First-principles data

| compound | case | method | remark | stable defect charge at E_F − E_V = 0, with E_V that of a-ZrO2 [e] | q at E_F = E_CBM of amorphous ZrO2 [e] |
|---|---|---|---|---|---|
| near-interface oxygen vacancy in a-ZrO2/a-SiO2 | layer: amorphous ZrO2, distance from interface 2: 4.7 Å, bonded atoms: 2 Zr | HISS | one site in one model; shallow levels aren't counted; includes a wider rearrangement of the stack; a lower structure may be missing | 2 | 0.00 |